DFT results

Crystal	System	Theory	Remark	Defect charge transition energy (+2/+1) above the valence band edge of orthorhombic Hf₀.₅Zr₀.₅O₂ [eV]
O vacancy with added H near the interface of orthorhombic Hf0.5Zr0.5O2(100) on amorphous SiO2	0.7 Å from interface 1, on the orthorhombic Hf₀.₅Zr₀.₅O₂ side	DFT-HSE06	one site in one model; a metastable level; the passivant doesn't stay bonded at the defect; its depth differs with its charge; this method missed its lab check	1.93